transition-state theory on HSE06-D3(BJ)//r²SCAN+rVV10 run on a-Si3N4 slab terminated by NH2 (4.3 nm⁻²) and NH (4.3 nm⁻²), bis(ethylcyclopentadienyl)ruthenium adsorbed on a full inhibitor layer of acetic acid (bound by AcOH + NH2* → C2H3O2* + NH3; 4.3 per nm²), less one molecule per cell,, 1.16 nm² surface unit cell (remark: not checked against measurements; one patch of a glass that a learned potential made; the slab has a lower form; with estimated vibrations) finished: Arrhenius activation energy of molecular desorption (250 °C) = 0.86 eV, log10 of the rate constant of molecular desorption in s⁻¹ (150 °C) = 8.0, log10 of the rate constant of molecular desorption in s⁻¹ (250 °C) = 10.0, log10 of the rate constant of molecular desorption in s⁻¹ (350 °C) = 11.3
B3LYP-D4/C-PCM with no outer waters run on [HfCl3(OH)3]²⁻ dianion in the aqueous phase, octahedrally coordinated, singlet spin state finished: bond length from Hf to Cl = 2.605 Å, bond length from Hf to hydroxide = 2.036 Å